Simulation summary

Within r2SCAN+rVV10, RbPb (space group I41/acd) is found to have a density of 5.71 g/cm³, an energy above competing phases of -147 meV/atom and a cohesive energy of 2.32 eV/atom.

Within r²SCAN, orthorhombic Tc3Rh (space group Pmm2) is found to have a density of 11.76 g/cm³, a cohesive energy of 6.17 eV/atom and a states at Fermi level of 0.985 per eV per atom.

Mn3CoNi3Sn (space group Pmm2) was studied in GGA-PBE, where its density equals 8.22 g/cm³, its energy above competing phases equals 95 meV/atom, its cohesive energy equals 4.32 eV/atom and its states at Fermi level equals 0.58 per eV per atom.

Within GGA-PBE, tetragonal CsTl4Cl5 (space group P4/m) is found to have a density of 5.92 g/cm³, an energy above competing phases of 51 meV/atom and a cohesive energy of 2.78 eV/atom.

Within GGA-PBE, cubic Li2ZnSi (space group F-43m) is found to have a density of 3.23 g/cm³, an energy above competing phases of 23 meV/atom and a cohesive energy of 2.49 eV/atom.

Within r²SCAN, hexagonal YAuGe (space group P63mc) is found to have a density of 9.01 g/cm³, an energy above competing phases of 74 meV/atom, a cohesive energy of 4.65 eV/atom and a states at Fermi level of 0.082 per eV per atom.

Experiment gives LiMnO2 (orthorhombic, Pmmn) a density of 4.2 g/cm³. Within r2SCAN+U+rVV10, LiMnO2 (space group Pnma) is found to have a density of 4.28 g/cm³ and an energy above competing phases of 59 meV/atom.

Experiment gives TlI (Cmcm) a cohesive energy of 425 kJ/mol (heats of formation). Experiment gives TlI (phase not stated) a density of 7.1 g/cm³ (one of two forms listed, form not named). Within r2SCAN+rVV10, tetragonal thallium monoiodide (space group I41/a) is found to have a density of 7.27 g/cm³, an energy above competing phases of 36 meV/atom and a cohesive energy of 2.59 eV/atom.

Within r2SCAN+rVV10, hexagonal Th7Te12 (space group P-6) is found to have a density of 8.86 g/cm³, a cohesive energy of 5.41 eV/atom and a states at Fermi level of 0.30 per eV per atom.

As measured, K2ReCl6 (Fm-3m) has a density of 3.34 g/cm³. tetragonal dipotassium hexachlororhenate (space group P4/mmm) was studied in HSE, where its density equals 3.18 g/cm³.

Within r²SCAN, monoclinic potassium phosphinate (space group C2/c) is found to have a density of 2.05 g/cm³ and a cohesive energy of 3.88 eV/atom.

triclinic Fe3Cr5S12 (space group P-1) was studied in r²SCAN, where its density equals 3.71 g/cm³, its energy above competing phases equals 37 meV/atom, its cohesive energy equals 4.17 eV/atom and its states at Fermi level equals 0.02 per eV per atom.

trigonal He2MoS2 (space group P3m1) was studied in r2SCAN+rVV10, where its density equals 2.79 g/cm³, its energy above competing phases equals 33 meV/atom and its cohesive energy equals 2.99 eV/atom.

Within GGA-PBE, Zr3Ru3P2S (space group P-62m) is found to have a density of 8.07 g/cm³, an energy above competing phases of 106 meV/atom, a cohesive energy of 6.46 eV/atom and a states at Fermi level of 0.41 per eV per atom.

Within r²SCAN, tetragonal Y2FeAl4Ge2 (space group I4/mmm) is found to have a density of 4.84 g/cm³, an energy above competing phases of -21 meV/atom, a cohesive energy of 4.48 eV/atom and a states at Fermi level of 0.36 per eV per atom.

LiLuOF2 (space group Pbcm) was studied in r²SCAN, where its density equals 6.81 g/cm³ and its cohesive energy equals 5.82 eV/atom.

Sr2FeTaO6 (space group P4/mmm) was studied in r2SCAN+U, where its density equals 6.47 g/cm³ and its energy above competing phases equals 49 meV/atom.

tetragonal LiAgS (space group P42/ncm) was studied in GGA-PBEsol, where its density equals 4.45 g/cm³.

tetragonal YIr4B4 (space group P42/nmc) (ISPIN = 1) was studied in r²SCAN, where its density equals 13.93 g/cm³, its cohesive energy equals 6.93 eV/atom and its states at Fermi level equals 0.37 per eV per atom.

In experiments on BP (F-43m), the density is 2.97 g/cm³ (cubic, theoretical density) and the cohesive energy is 984 kJ/mol (heats of formation). zinc-blende BP (space group F-43m) was studied in r²SCAN, where its density equals 2.97 g/cm³, its energy above competing phases equals -294 meV/atom and its cohesive energy equals 5.27 eV/atom.

Within r²SCAN, rhombohedral Al3O2 (space group R-3m) (ISPIN = 1) is found to have a density of 3.13 g/cm³, a cohesive energy of 5.30 eV/atom and a states at Fermi level of 0.112 per eV per atom.

Within GGA-PBE, tetragonal GeSi2O6 (space group I-42d) is found to have a density of 2.64 g/cm³, an energy above competing phases of 14 meV/atom and a cohesive energy of 5.88 eV/atom.

Within r²SCAN, cubic TaReCoGe (space group F-43m) (ISPIN = 1) is found to have a density of 14.58 g/cm³, a cohesive energy of 6.01 eV/atom and a states at Fermi level of 0.90 per eV per atom.

Within r²SCAN, tetragonal NaMgAlF6 (space group I-4) is found to have a density of 3.02 g/cm³, an energy above competing phases of 12 meV/atom and a cohesive energy of 4.97 eV/atom.

Within GGA-PBEsol, hexagonal CdSb2O6 (space group P63/mcm) is found to have a density of 6.33 g/cm³.

Within r²SCAN, hexagonal Lu5Ge3 (space group P63/mcm) is found to have a density of 9.96 g/cm³, an energy above competing phases of -65 meV/atom, a cohesive energy of 5.03 eV/atom and a states at Fermi level of 0.43 per eV per atom.

cubic Mn3GeN (space group Pm-3m) was studied in r²SCAN, where its density equals 6.51 g/cm³, its energy above competing phases equals 29 meV/atom, its cohesive energy equals 4.04 eV/atom and its states at Fermi level equals 0.43 per eV per atom.

Within r2SCAN+rVV10, tetragonal Tl5InTe4 (space group P4/nbm) is found to have a density of 6.97 g/cm³ and a cohesive energy of 2.71 eV/atom.

rhombohedral KZnCrO3 (space group R3m) was studied in r²SCAN, where its density equals 4.74 g/cm³, its energy above competing phases equals 19 meV/atom and its cohesive energy equals 4.35 eV/atom.

Within r²SCAN, monoclinic Bi2Cu7S7 (space group Cm) is found to have a density of 5.96 g/cm³, a cohesive energy of 3.54 eV/atom and a states at Fermi level of 0.257 per eV per atom.

LiU(BO3)2 (space group R-3) was studied in r²SCAN, where its density equals 5.59 g/cm³, its energy above competing phases equals 64 meV/atom and its cohesive energy equals 6.50 eV/atom.

Within r2SCAN+rVV10, orthorhombic KNa2BiF6 (space group Pmn21) is found to have a density of 4.65 g/cm³, an energy above competing phases of 37 meV/atom and a cohesive energy of 3.97 eV/atom.